Compound & Symmetry & Theory & Refractive index at 589 nm (at 45° from a) & Refractive index at 589 nm (along b) & Refractive index at 589 nm (at 45° from c) \\
\hline
Ca3V2O7 & Cm & r2SCAN+U shifted to the HSE06 gap & 2.28 & 2.56 & 2.84 \\